DFT results

With HSE06 hybrid DFT, we obtain for the (100) surface of SiSn [Pmna] (6.3 Å film, hydrogen-capped) a calculated VBM–CBM gap of 1.6 eV.

With HSE06 hybrid DFT, we obtain for SrCa2Zn5Ga4 [C2] a calculated VBM–CBM gap of 0.0 eV.

With DFT (PBEsol), we obtain for the MoAl4(001) surface [I4/m] (film 10.5 angstroms in thickness) a calculated VBM–CBM gap of 0.0 eV.

With OFR2, we obtain for BaY2Ag3 [P4/mmm] a calculated VBM–CBM gap of 0.0 eV.